DFT results

Crystal & Space group & System & Theory & Result \\
\hline
ordered Cd$_{0.2}$Zn$_{0.8}$O & No. 36 & - & DFT-HSE06 & computed minimum direct band gap 2.10 eV; computed energy gap including spin-orbit interaction 2.09 eV \\
Mg-Rh-Bi compound Mg$_{2}$Rh$_{3}$Bi & No. 164 & (01$\bar{1}$2) face & DFT-r2SCAN & E$_{vac}$ − E$_{F}$ 4.3 eV \\
Eu-Au compound Eu$_{3}$Au & No. 62 & - & DFT-r2SCAN & elongation of the Wulff shape 1.1; degree of flatness of the equilibrium particle shape 1.07; average surface energy of the equilibrium crystal shape 0.63 J/m^2; formation energy at a particle size of 5 nm -0.322 eV atom⁻¹; Wadell sphericity of the Wulff polyhedron 0.96 \\
copper magnesium indium telluride CuMgInTe$_{3}$ & No. 81 & (102) face & DFT-r2SCAN & surface formation energy 0.4 J/m^2 \\
Nb-Ga-Sn compound Nb$_{5}$GaSn$_{2}$ & No. 140 & (210) face & DFT-r2SCAN & surface formation energy 2.0 J/m^2 \\
PbGa2O5 & Cmcm & - & DFT-HSE06 & computed minimum direct band gap 2.44 eV; computed energy gap including spin-orbit interaction 2.20 eV \\
thallium silver cadmium selenide TlAgCd$_{2}$Se$_{4}$ & No. 121 & - & QSGW & computed E$_{gap}$ 1.0 eV \\
AgAl$_{3}$As$_{2}$Te$_{2}$ & No. 5 & - & DFT-HSE06 & computed minimum direct band gap 1.82 eV \\
LiRhGe4 & I4/mcm & - & r2SCAN+rVV10 & proportion of the equilibrium crystal habit covered by {001} faces 5.5 % \\
hafnium copper nitride Hf$_{2}$CuN & No. 194 & (0001) face & DFT-r2SCAN & surface formation energy 1.8 J/m^2 \\
barium aluminum silicide BaAl$_{2}$Si$_{2}$ & No. 62 & - & DFT-r2SCAN & net spin moment 0.0 Bohr magnetons per atom \\
scandium tin boride Sc$_{3}$SnB & No. 221 & (110) face & r2SCAN+rVV10 & E$_{vac}$ − E$_{F}$ 2.6 eV \\